First-principles data

We ran LDA on the rock-salt polymorph of MgO ((111) film at 0% biaxial strain, space group Fm-3m, pseudocubic axes a ≤ b ≤ c) (remark: the same calculation in r2SCAN+rVV10 missed its lab check; r2SCAN+rVV10 missed a lab check of how strain shifts anatase's soft mode) and found that its proportion of the ionic dielectric response along a arising from the soft phonon is 1, its Δε_soft/ε_ion along b is 1 and its fractional soft-mode contribution to ε_ion along c is 1.